Calculated properties

Q: What does PBEsol+DMFT give for Sc2Ni6Si in P-3m1?
A: The largest lasting moment of a d shell in the paramagnet is 0.053 μB, the largest instantaneous moment of a d shell is 0.995 μB and the mass enhancement of the quasiparticles is 1.284.

Task: estimate the r2SCAN+rVV10 result for NiAl12 in Im-3.
Answer: density of states within about 0.4 eV of the Fermi level 0.383 states/eV per atom

Task: estimate the PET-OMat-S (machine-learned potential) result for BaMg2Ag2Ga2 in R-3m.
Answer: lowest optical phonon at the zone centre (negative if imaginary) 63.69 cm⁻¹

Task: estimate the PBEsol result for a neutral Mg-on-Co antisite in Mg2CoZn3 in R-3m (24-atom cell, from the pure elements) (remark: doubtful).
Answer: formation energy 0.81 eV

Q: What does PBEsol give for a neutral Bi-site vacancy (V(Bi)) (next to 5 Cs, 3 K and 3 Rb) in Cs₃RbK₂Bi₂ in P3m1 (32-atom host supercell)?
A: The density of states within about 0.4 eV of the Fermi level is 0.411 states/eV per atom.

Task: estimate the HSE06 result for Zr$_{3}$NbC$_{4}$ in Cmmm, No. 65.
Answer: density of states within about 0.4 eV of the Fermi level 0.189 states/eV per atom

Q: What does WC give for an Ag atom occupying a Fe lattice site (Ag$_\text{Fe}$) (site 1 of 6) in Fe$_{6}$CoNi$_{3}$ in P4mm, No. 99 (16.7% Ag-doped) (remark: doubtful: the cells may differ in a second way, such as a distortion that only some of them made, so their differences needn't come from the stated change)?
A: The density of states within about 0.4 eV of the Fermi level is 0.954 states/eV per atom and the spin polarisation near the Fermi level is -64.78 %.

Task: estimate the HSE06 result for a Hg atom occupying an In lattice site (Hg$_\text{In}$) in In$_{4}$Ga$_{3}$AlSe$_{8}$ in P$\bar{4}$2m, No. 111 (1 of 8 replaced) (remark: doubtful: it includes the strain energy of another functional's geometry).
Answer: substitution energy 0.93 eV